First-principles data

Q: What does BLYP give for a neutral Sb-on-Pt antisite (6-fold site) in CaPt7Sb2P2 (space group I4/mmm) (24-atom cell, from the pure elements) (remark: doubtful: it includes the strain energy of another functional's geometry)?
A: The ΔE_f is 3.08 eV.

Q: What does TM give for a neutral Cd vacancy (site 1 of 3) in Cd3Zn2S4Te (space group Imm2) (30-atom cell, from the pure elements) (remark: doubtful: it includes the strain energy of another functional's geometry)?
A: The ΔE_f is 1.93 eV.

Task: estimate the MACE-MPA-0 (machine-learned potential) result for neutral antisite Rh on the Co sublattice in CaRhCoP2 (space group I-4m2, #119) (relative to the pure elements, supercell of 25 atoms).
Answer: ΔE_f -0.40 eV

Task: estimate the SevenNet-0+D3(BJ) (machine-learned potential) result for a neutral Co vacancy in a sheet of CoCl3 (Cl-rich environment, 32 atoms per supercell).
Answer: ΔE_f 0.62 eV

Q: What does rev-vdW-DF2 give for neutral antisite C on the Ge sublattice (site 2 of 5) in Sn3Si5C3Ge5 (space group Pm, #6) (relative to the pure elements, supercell of 32 atoms) (remark: doubtful: it includes the strain energy of another functional's geometry)?
A: The ΔE_f is 1.25 eV.

Task: estimate the MS1 result for neutral antisite Ga on the Tl sublattice in Li2TlGaSe4 (space group I-4, #82) (relative to the pure elements, supercell of 64 atoms) (remark: doubtful: it includes the strain energy of another functional's geometry).
Answer: ΔE_f -1.10 eV

Q: What does PBEsol give for a neutral Y vacancy (site 4 of 4) in ordered Y3Sc0.5In0.5N4 (space group P2/m, #10) (relative to the pure elements, supercell of 32 atoms)?
A: The ΔE_f is 9.36 eV.

Q: What does r2SCAN+D3(BJ)-ATM give for a neutral native Sn interstitial in ordered Mg1.5Zn0.5SnO4 (space group Imm2, #44) (relative to the pure elements, supercell of 28 atoms)?
A: The ΔE_f is 6.87 eV.

Task: estimate the PBEsol result for neutral antisite Sc on the Zn sublattice in Sc3ZnO (space group Pm-3m, #221) (relative to the pure elements, supercell of 40 atoms).
Answer: ΔE_f 2.42 eV

Q: What does r²SCAN give for a neutral W vacancy (site 1 of 2) in ordered Ta0.5Nb0.5WCo6 (space group P3m1, #156) (relative to the pure elements, supercell of 48 atoms) (remark: doubtful: the cells may be in different spin or electronic states, so their differences needn't come from the stated change)?
A: The ΔE_f is 1.55 eV.

Q: What does N12 give for a neutral Cu vacancy (site 1 of 3) in AgCu5 (space group P4/mmm) (54-atom cell, Ag-rich) (remark: doubtful: it includes the strain energy of another functional's geometry)?
A: The ΔE_f is 1.27 eV.

Task: estimate the HSE06 result for a neutral Zr vacancy in ZrIr2In (space group P4/mmm, #123) (relative to the pure elements, supercell of 32 atoms) (remark: doubtful: it includes the strain energy of another functional's geometry).
Answer: ΔE_f 3.22 eV